* triclinic H3MoO4 (P1): r²SCAN+D4 ρ_calc 3.52 g/cc
* tetragonal B2Ir5Sc2Ti (P4/mbm): GGA-PBEsol ρ_calc 13.88 g/cc, electronic density of states at the Fermi level N(E_F) 0.24 per eV per atom